Computed values

Ta incorporated on the W sublattice (TaW) in a sheet of Mo1 S3 Te1 W1 (16.7% Ta substitution) was studied in GGA-PBEsol (remark: doubtful), where its work function equals 5.9 eV.
Within HSE06 hybrid DFT, a sheet of Ge1 Sb2 Se4 [R3m, No. 160] (1 layer thick) is found to have a theoretical Eg of 0.3 eV.